DFT results

Crystal & Symmetry & Functional & Remark & Surface energy per unit area [J/m²] \\
\hline
Sc$_3$TaH$_8$ (111) surface & I4/mmm & r²SCAN & - & 1.43 \\
Cu$_2$MnSiTe$_4$ (001) surface & I-42m & r²SCAN & may be polar & 0.53 \\